First-principles data

- cluster of 3 Ti atoms on Si(111) with each top Si atom bonded to one CH₃, unreacted with the surface: DFT (PBEsol) (remark: the same calculation in r2SCAN+rVV10 missed its lab check; rests on an intact structure that is metastable against reacting with the surface) energy of the heaped or upright form less the flat-lying form -0.10 eV
- amorphous InZnO_x (In/Zn = 1/1), O atom (bonded to 3 In and 1 Zn; 3.85 Å from the defect) at interstitial H (charge +1; as a hydroxyl; nearest metals In at 2.6 Å, Zn at 2.6 Å, In at 2.7 Å, In at 2.9 Å and In at 3.0 Å): HSE06 on r2SCAN geometries (remark: such values missed their lab check; a learned potential made the glass; includes a lasting rearrangement of the glass) ¹⁷O QCC (C_Q) -2.13 MHz
- one Zn solute atom at a top-plane substitutional site of the Rh(211) stepped surface: BEEF-vdW on rescaled rev-vdW-DF2 geometries (remark: the same calculation in rev-vdW-DF2 missed its lab check on pure metals) formation energy of substitutional Zn on the Rh site (referenced to the elemental solids) -1.34 eV, energy change on moving the impurity to this site from an equivalent site 4.5 Å below the surface -0.93 eV
- C₂H₅* → CH₃* + CH₂* on Al-terminated Al₃Ti(110): harmonic transition-state theory on r2SCAN+rVV10//rev-vdW-DF2 (remark: the same calculation in rev-vdW-DF2 missed its lab check on barriers) log10 of the forward rate coefficient in s⁻¹ at 200 °C -3.5, log10 of the forward rate coefficient in s⁻¹ at 300 °C -0.6, log10 of the forward rate coefficient in s⁻¹ at 400 °C 1.4, log₁₀(k_−1/s⁻¹), reverse step, per site with θ = 1 for each reacting adsorbate, T = 300 °C -1.2
- the gas-phase reaction WH2Cp2 → WHCp2 + H: a collision-limit estimate on ωB97M-V//PBE0-D3(BJ) with Lindemann falloff (remark: not checked against measurements) decadic logarithm of the maximum rate coefficient in s⁻¹ at 300 °C in 100 Pa of N₂ -10.7
- a single Mo adatom on Co(0001) with Pb in a quarter of its top layer: RPBE (remark: the same calculation in r2SCAN+rVV10 missed its lab check on metal adatoms; the adatom is metastable, as it's lower once it enters or rearranges the surface; the added element's arrangement is assumed) adatom adsorption energy, E_ads = E(slab+atom) − E(slab) − E(atom) -3.349 eV
- Ru(0001) with an adatom, reaction Ru(acac)* → Ru(acac)(g) at the added Ru atom (originally bonded to 3 Ru), 1.57 nm² cell: r2SCAN+rVV10 (remark: not checked against measurements; another spin state is close in energy; its electronic state is in doubt) desorption energy of the volatile etch product 5.34 eV
- gas-phase dissociation SiCpF2 → SiF2 + Cp: CCSD(T)//ωB97X-D3(BJ) (remark: not checked against measurements) bond dissociation energy at 0 K 1.02 eV
- the aqueous cleavage of the Si-Si bond of SiH(SiH3)2-SiH3 (a cluster model of silicon) by water (helped by HF), 3 further explicit waters, etchant at 1 mol/L, direct path with no adduct: DLPNO-CCSD(T)/CBS//B3LYP-D4 plus ωB97M-V/SMD solvation (remark: this method missed its lab check) activation free energy at 25 °C (largest rise from the reactants or any earlier minimum) 175.3 kJ mol⁻¹, per-bond log10 TST rate (rate in s⁻¹) for 1 M etchant at T = 25 °C -17.9
- gas-phase reaction HfCpCl3 + Si(OH)(OSiH3)3 → Hf(OSi(OSiH3)3)CpCl2 + HCl, second reactant: a molecular model of a lone silanol; surface modeled: silica: transition-state theory with Eckart tunneling on ωB97M-V//ωB97X-D3(BJ) (remark: not checked against measurements; overstated, as the saddle lies below the reactants) log10 P_rxn (per collision, T = 100 °C, high-pressure limit) -7.2, log10 P_rxn (per collision, T = 200 °C, high-pressure limit) -7.5, log10 P_rxn (per collision, T = 300 °C, high-pressure limit) -7.6, log10 P_rxn (per collision, T = 400 °C, high-pressure limit) -7.7
- InGaZnO₄ quenched into the amorphous state at 3 K ps⁻¹, hydroxyl's O at interstitial H (charge +1): r2SCAN with a full core hole (remark: such values missed their lab check; a learned potential made the glass; most sites include a lasting rearrangement of the glass) site-averaged O K-edge XANES onset energy (15 sites, 0.25 Mb cross-section criterion, 1 eV broadening, energy scale aligned with the measured ZnO peak) 533.39 eV, lowest site-resolved O K-edge NEXAFS onset (15 sites, threshold of 0.25 Mb, spectra broadened by 1 eV and calibrated to the experimental peak of ZnO) 532.75 eV, upper end of the range of oxygen K-edge onsets across 15 sites (defined at 0.25 Mb, 1 eV spectral broadening, energy axis calibrated with the measured ZnO peak) 533.89 eV, standard deviation (1σ) of the O K-edge absorption onset over 15 sites 0.34 eV, E_centroid (O K-edge XAS, 528–548 eV, 1 eV broadening, calibrated to expt. ZnO peak, avg. of 15 sites) 539.36 eV, O K-edge absorption centroid (528–548 eV, 1 eV broadening, calibrated to the measured ZnO peak, minimum over 15 sites) 538.93 eV
- wurtzite AlN with 8.33% La on the cation sublattice, the La atoms filling neighboring basal planes in turn, stress-free, Al44La4N48 cell: DFT (PBEsol) (remark: not checked against measurements) lattice parameter a 3.177 angstrom, unit-cell edge c 5.105 angstrom
- polar orthorhombic (Pca21) Hf0.5Zr0.5O2 with Ce on 6.25% of the cation sites, (001) film at -2% biaxial strain, one quasi-random Hf15Zr15Ce2O64 cell, uniform polarization reversal through the tetragonal structure: r2SCAN+rVV10 (remark: not checked against measurements) energy barrier to polarisation reversal, ΔEb 52.0 meV per formula unit, total energy change on polarization reversal with the dopant configuration frozen 2.8 meV per formula unit, Ps along c (ΔP/2) 57.4 μC/cm²
- hydroxylated (1̄11)-oriented monoclinic HfO₂ surface with 2.3 × 10¹⁴ terminal and 2.3 × 10¹⁴ bridging OH per cm², band of the skeletal bend at Si bonded to two C, N and O (the lower in wavenumber of 2 such; 2 modes per cell) at the reacting site after the step O-H* + SiMe2(NMe2)2 → O-SiMe2(NMe2)* + HNMe2, 1.3 nm² cell: r2SCAN+rVV10 (remark: such values missed their lab check in r2SCAN+rVV10; the product may have lower forms; less sure, as it couples to atoms that were held) intensity-weighted ⟨ν̃_harm⟩ 367 cm-1, harmonic frequency with H replaced by D 335 cm-1
- the aqueous conversion of [MoO3(C2H3O2)(OH)]²⁻ (distorted trigonal bipyramidal, singlet, ligand bound by 1 carboxyl O) to [MoO3(C2H3O2)(OH)(H2O)]²⁻ (octahedral, singlet, ligand bound by 1 carboxyl O), balanced by liquid water; ligand, in any protonation state: acetate: LC-ωPBE-D3(BJ)/SMD//B3LYP-D4 with no outer waters (remark: not checked against measurements) standard free energy change ΔG° at 25 °C 23.2 kJ mol⁻¹
- Cu in Fm3̄m, pair of substitutional Al and Ru atoms on the Cu sublattice, 108-site supercell, 2.52 Å apart, on lattice sites 2.53 Å apart, sharing 4 host neighbours: r2SCAN meta-GGA (remark: this method missed its lab check on indium's pairs in Cu and Ag) binding energy Eb (positive values indicate an attractive interaction) 0.263 eV
- gaseous AlH2(iPr), name: dihydrido(isopropyl)aluminium: ωB97X-D3(BJ) E_ZPE 2.889 eV
- gas-phase ion-pair formation e⁻ + SnMe(vinyl) → Sn(vinyl)⁺ + CH3⁻ + e⁻: ωB97M-V//ωB97X-D3(BJ) (remark: not checked against measurements) thermochemical threshold at 0 K 9.03 eV
- α-quartz SiO2 in P3221, C on O's site next to Sn on Si's site, charge -1, spin 1/2, about C1 symmetry, nucleus: O with 1 Si at 1.58 Å and 1 Sn at 1.96 Å, 3.31 Å from the atom with the most spin: r2SCAN on HSE06 geometries (remark: in a test radical the isotropic part was over 25% off the all-electron value) isotropic hyperfine parameter a for ¹⁷O -10.5 MHz, ¹⁷O dipolar hyperfine coupling T (A∥ = a_iso + 2T) -2.33 MHz
- amorphous In-Ga-Zn oxide (In:Ga:Zn = 1:3:2), Ga atom (bonded to 5 O at 1.89 to 2.03 Å), defect-free, quenched sample 1: HSE06 on r2SCAN geometries (remark: such values missed their lab check; a learned potential made the glass; the sign means little, as η is near 1) ⁷¹Ga quadrupolar coupling constant C_Q 14.2 MHz
- Cu2O(100) with 5.6 bridging OH per nm² (a model of copper's native oxide), bis(cyclopentadienyl)dimethylhafnium adsorbed, 1.43 nm² cell: transition-state theory on HSE06-D3(BJ)//r2SCAN+rVV10 (remark: not checked against measurements) Arrhenius activation energy Ea,des for desorption of the intact molecule, T = 250 °C 1.01 eV, log10[k_des,mol (s⁻¹)] at 150 °C 5.5, log10[k_des,mol (s⁻¹)] at 250 °C 7.8, log10[k_des,mol (s⁻¹)] at 350 °C 9.3, log10[k_des,mol (s⁻¹)] at 450 °C 10.4
- gaseous NbCl⁻, anion of: niobium monochloride: ωB97M-V//ωB97X-D3(BJ) (remark: a ground state's spin is unsure) lowest-energy spin multiplicity 6
- pseudomorphic Mg on monolayer WSe2, 3 monolayers: r2SCAN+rVV10 Φ 3.53 eV, min. distance, first deposited layer to substrate selenium atoms 2.78 angstrom, top-layer spin magnetic moment per atom (Hirshfeld, absolute value) 0.00 μB
- the reaction CH3C(CH)OH* → CH3C(CH)O* + H* on Mo(110): rev-vdW-DF2 d(O–H) at the transition state for the bond being cleaved 1.29 angstrom, ν‡ (magnitude of the imaginary frequency, fixed slab) 1389 cm-1, Bader charge on the adsorbate in the transition state (net) -1.15 e, ΔZPE‡ (forward) -0.19 eV
- the aqueous cleavage of the Si-C bond of Si(OH)3-C(SiH3)3 (a cluster model of SiC or SiCO) by water, 3 further explicit waters, in pure water, an alternative to the lowest path found, associative path: LC-ωPBE-D3(BJ)/SMD//B3LYP-D4 (remark: this method missed its lab check) activation free energy at 25 °C (largest rise from the reactants or any earlier minimum) 135.1 kJ mol⁻¹
- GaN, Ga on the N site, charge -1, spin 1/2, about Cs symmetry, nucleus: Ga with 3 N at 1.94 to 1.99 Å and 1 Ga at 2.22 Å, 2.22 Å from the atom with the most spin, mean of 2 alike: HSE06 hybrid DFT (remark: the isotropic part lacks core polarization) isotropic hyperfine parameter a(⁶⁹Ga) 218 MHz, axial hyperfine coupling constant b of ⁶⁹Ga (with A∥ = a + 2b) 23.3 MHz
- an O vacancy near the interface of amorphous HfO2 on amorphous In2O3, 1.0 Å into the amorphous HfO2 from interface 1, total charge +1, reaction: H in the O vacancy → the vacancy + H on a nearby anion: HISS + transition-state theory with a kT/h prefactor (remark: one path at one site in one model; not checked against measurements) log10 kf (kf in s⁻¹, ZPE-corrected) at 125 °C -9.2, log10 kf (kf in s⁻¹, ZPE-corrected) at 400 °C 0.0, zero-point-corrected log10 of the reverse reaction rate in s⁻¹ at 125 °C -8.6, zero-point-corrected log10 of the reverse reaction rate in s⁻¹ at 400 °C 0.4
- substitutional W on one Si site 4.1 Å below the Si-terminated NbSi₂(101̄2) surface: r2SCAN+rVV10 on rescaled rev-vdW-DF2 geometries (remark: the same calculation in rev-vdW-DF2 missed its lab check on pure metals) formation energy of substitutional W on the Si site (referenced to the elemental solids) 2.53 eV
- O/Al(111) with 14.5 O atoms nm⁻² adsorbed on the originally clean surface, reaction 1/2 O2(g) → O(surface), 0.83 nm² cell: r2SCAN+rVV10 (remark: this method missed its lab check) mean ΔE_rxn from zero up to this coverage -5.10 eV, avg. reaction energy, initial coverage 10.9 nm⁻², final coverage as stated -5.43 eV
- aqueous-phase Si–H bond scission by NH₃ in the native silicon oxide model cluster Si(OSiH₃)₃-H, 3 further explicit waters, etchant at 1 mol/L, associative path: PBE0-D3(BJ)/SMD//B3LYP-D4 (remark: this method missed its lab check; the change with temperature is unreliable) per-bond log10 TST rate (rate in s⁻¹) for 1 M etchant at T = 80 °C -8.1
- magnesium- and hafnium-codoped wurtzite GaN, with 8.33% and 8.33% of cation sites occupied, respectively, (0001) film at 0% biaxial strain, one quasi-random Ga40Mg4Hf4N48 cell, single domain: r2SCAN+rVV10 (remark: not checked against measurements) stiffness tensor element c11 324 GPa, stiffness tensor element c12 136 GPa, stiffness tensor element c13 107 GPa, stiffness tensor element c33 323 GPa, stiffness tensor element c44 86 GPa
- two-atom system of uncharged Rb and Bi in free space, lowest electronic state found, relative to the separate atoms: scalar-relativistic MP2 (remark: not checked against measurements; lacks spin-orbit coupling, which matters here) two-body interaction energy at 1.8 Å separation 15.39 eV, two-body interaction energy at 2 Å separation 7.730 eV, two-body interaction energy at 2.2 Å separation 3.947 eV, two-body interaction energy at 2.4 Å separation 2.105 eV, two-body interaction energy at 2.6 Å separation 0.821 eV, two-body interaction energy at 2.8 Å separation 0.062 eV